Simulation summary

Task: estimate the r2SCAN meta-GGA result for Sn3InZn4Ba2 (P-4m2, #115).
Answer: permittivity at 633 nm (ε1) 6.7 and permittivity at 633 nm (ε2) 22

Q: What does r2SCAN+U give for Mn5VO8 (C2/m)?
A: The electron mass (along b) is 3.0 m_e and the electron mass (at 2° from c) is 12 m_e.

Task: estimate the r2SCAN meta-GGA result for Ba4ZrN4 (P-1).
Answer: field gradient Vzz (Zr) -7.80 ×10²¹ V/m², field gradient's asymmetry (Zr) 0.63, quadrupole coupling size (Zr) 33.2 MHz and highest NQR line (Zr) 9.34 MHz

Task: estimate the r2SCAN meta-GGA result for Zr4AlN3 (P63/mmc, #194).
Answer: mean Bader charge (Al) -0.93 e, mean Bader charge (Zr) 1.70 e and mean Bader charge (N) -1.96 e

Q: What does r2SCAN meta-GGA give for NbMgCaO4F (C2/c, #15)?
A: The hydrostatic bulk modulus is 78.3 GPa.

Task: estimate the r2SCAN+U result for Na4ZnCr3O8 (R-3m).
Answer: plasma frequency 0.94 eV, rms Fermi velocity 1.01 ×10⁵ m/s, resistivity times mean free path 59.7 ×10⁻¹⁶ Ω m², lowest plasma frequency 0.58 eV, highest plasma frequency 1.08 eV and resistivity times mean free path along best axis 48.0 ×10⁻¹⁶ Ω m²

Task: estimate the r2SCAN meta-GGA result for ZnHf4C2 (Cmcm, #63).
Answer: interband ε2 (0.5 eV) 33, interband ε2 (0.75 eV) 31, interband ε2 (1 eV) 25, interband ε2 (1.25 eV) 20, interband ε2 (1.5 eV) 18 and interband ε2 (2 eV) 12

Q: What does r2SCAN+rVV10 give for PaCuFrS3 (Cmcm, #63)?
A: The energy above hull is 0.0 meV/atom, the density is 6.24 g/cm³ and the formation energy with spin-orbit coupling is -1.523 eV/atom.